Computed values

| compound | symmetry | case | functional | remark | result |
|---|---|---|---|---|---|
| Ta3Sm2O8S2 | Pbam | - | r2SCAN | - | density 8.02 g/cm³; energy above competing phases 8 meV/atom |
| Ti2CaF10 | C2/m | (001) slab | r2SCAN | - | surface energy 0.18 J/m² |
| AuPO4 | C2/c | - | r2SCAN+rVV10 | - | shear modulus 21 GPa; Young's modulus 54 GPa |
| Ag2SiO3 | P212121 | - | HSE06 | - | calculated least direct gap 2.02 eV; calculated band gap with spin-orbit coupling 2.00 eV |
| GeAs2Se4 | R-3m | - | HSE06 | - | calculated least direct gap 0.59 eV; calculated band gap with spin-orbit coupling 0.53 eV |
| Ag7Ca2 | Cmcm | (110) slab | RPBE | on (110), next to Ag and Ca | barrier to splitting adsorbed N2 in RPBE 4.18 eV; barrier to splitting gaseous N2 in RPBE 4.05 eV; energy of N2's fragments side by side in RPBE 3.12 eV; transition-state energy for splitting N2 in RPBE 4.047 eV |
| GaNi5Fe2 | P4/mmm | (112) slab | r2SCAN | on (112), O next to Fe, H to Fe and Ni | barrier to splitting gaseous H2O in r2SCAN 0.16 eV; barrier to splitting adsorbed H2O in r2SCAN 0.74 eV; transition-state energy for splitting H2O in r2SCAN 0.16 eV |
| ZnN2H4Te | P21 | - | r2SCAN+rVV10 | - | calculated band gap 2.82 eV |